[rev-vdW-DF2] reaction Ru(Me-amd)* → Ru(CH3NC(CH2)NCH3)* + H* on Ru(10-11), Me-amd: N,N'-dimethylacetamidinate (remark: this method missed its lab check): activation barrier from the adsorbed reactant = 0.37 eV
[rev-vdW-DF2] the reaction Mo(OH)Cl3* → MoCl3* + OH* on Mo(110) (remark: this method missed its lab check; the path may rise further; only an estimate, as no saddle converged; further bonds break past the saddle; the top lies below the separated reactants or products): activation barrier from the adsorbed reactant = 0.24 eV